First-principles data

[r2SCAN+rVV10] AgBiSBr2 (Cmcm): first-order pressure coefficient of the electronic gap = 35.6 meV/GPa, calculated change in band gap per unit volumetric strain = -1.50 eV, calculated volume deformation potential of the minimum direct band gap = -1.50 eV, B = 42.2 GPa
[r2SCAN+rVV10] P3N3Cl3F3 (Cmc2_1): first-order pressure coefficient of the electronic gap = 82.7 meV/GPa, calculated change in band gap per unit volumetric strain = -0.94 eV, calculated volume deformation potential of the minimum direct band gap = -1.23 eV, B = 11.4 GPa
[r2SCAN] alpha-Ho2Si2O7 (remark: 4f levels left out): first-order pressure coefficient of the electronic gap = 30.7 meV/GPa, calculated change in band gap per unit volumetric strain = -4.24 eV, calculated volume deformation potential of the minimum direct band gap = -4.66 eV, B = 138 GPa
[r2SCAN] LaAgNb2O7 (I-4m2): first-order pressure coefficient of the electronic gap = -70.4 meV/GPa, calculated change in band gap per unit volumetric strain = 7.35 eV, B = 104 GPa